Zr3Cd2O (P4132) by r2SCAN => formation energy -1.03 eV per atom
Hg2GeSiSb4 (I-4) by r²SCAN+rVV10 => formation energy 0.11 eV per atom
Ba8Pt3P (R-3m) by r2SCAN => formation energy -0.77 eV per atom
LuIrSn (P-62m) by r2SCAN => formation energy -0.89 eV per atom
TlCrO3 (Pnma) by r²SCAN+U => formation energy -1.61 eV per atom
NdMo6Se8 (R-3) by PBEsol => formation energy -0.76 eV per atom
YOs2SiC (Cmcm) by r2SCAN => formation energy -0.59 eV per atom
Ho2Re2C3 (C2/m) by PBEsol => formation energy -0.41 eV per atom
Cu2MgGeTe4 (I-4) by r²SCAN+rVV10 => formation energy -0.30 eV per atom
Zr5CrSb2 (I4/mcm) by r2SCAN => formation energy -0.53 eV per atom
Ag5Sn3 (Cmcm) by r2SCAN => formation energy 0.12 eV per atom
La3Si6N11 (P4bm) by r2SCAN => formation energy -1.53 eV per atom
Ba4P2O (Cmce) by r²SCAN+rVV10 => formation energy -1.72 eV per atom
Sr5Tl3 (I4/mcm) by r2SCAN => formation energy -0.41 eV per atom
AcSb (Fm-3m) by r²SCAN+rVV10 => formation energy -1.50 eV per atom
Sr3SiO (Pnma) by PBE0 => formation energy -1.39 eV per atom